DFT results

r2SCAN meta-GGA run on Ag4Au2Sn3 (C2/m) finished: V/N = 21 Å3/atom
r2SCAN meta-GGA run on FrIn3 (I-4m2) finished: V/N = 36 Å3/atom
r2SCAN+U run on CeBi2O4Te (P4/mmm) finished: V/N = 18 Å3/atom
r2SCAN+rVV10 run on TlScGeI6 (P312) finished: V/N = 40 Å3/atom
r2SCAN meta-GGA run on CsRb2GdF6 (C2/m) finished: V/N = 23 Å3/atom
r2SCAN meta-GGA run on Ta5Ga3 (I4/mcm) finished: V/N = 17 Å3/atom
r2SCAN+rVV10 run on Tl2AgHg2Br8 (C2/m) finished: V/N = 30 Å3/atom
r2SCAN meta-GGA run on Sc2GaSi (P21/m) finished: V/N = 19 Å3/atom